Computed values

Task: estimate the BLYP result for Pt3Au2 (R-3m) (remark: doubtful: it includes the strain energy of another functional's geometry).
Answer: ΔHf 0.1 eV atom⁻¹

Q: What does r²SCAN give for the V-W-Rh-Au compound VWRhAu (Pmmm)?
A: The ΔHf is 0.0 eV atom⁻¹.

Task: estimate the SCAN+rVV10 result for Hf₂TiSSe₅ (Cm).
Answer: ΔHf -1.5 eV atom⁻¹

Q: What does HSE give for PbZn₃Se₃Te (Pmm2)?
A: The ΔHf is -0.6 eV atom⁻¹.

Task: estimate the r²SCAN result for TaNbSiC3 (P3m1).
Answer: ΔHf 0.0 eV atom⁻¹

Q: What does r²SCAN give for CaCuBN (P4/nmm)?
A: The ΔHf is -0.8 eV atom⁻¹.

Task: estimate the r²SCAN result for Sr2NiCuSb2 (P-6m2).
Answer: ΔHf -0.8 eV atom⁻¹

Task: estimate the PET-OMat-S (machine-learned potential) result for Pb₄HgSe₃Te₂ (R3m).
Answer: ΔHf -0.4 eV atom⁻¹

Task: estimate the GGA-PBEsol result for ScNiCuAl (F-43m).
Answer: ΔHf -0.5 eV atom⁻¹

Task: estimate the MACE-MPA-0 (machine-learned potential) result for RbCaIrH₆ (rubidium calcium iridium hydride) (F-43m).
Answer: ΔHf -0.5 eV atom⁻¹

Q: What does GGA-PBEsol give for NaIBr₆ (R-3)?
A: The ΔHf is -0.5 eV atom⁻¹.

Task: estimate the GGA-PBEsol result for ordered W₀.₅Mo₁.₅Ta₀.₅Nb₀.₅ (Cmm2).
Answer: ΔHf -0.1 eV atom⁻¹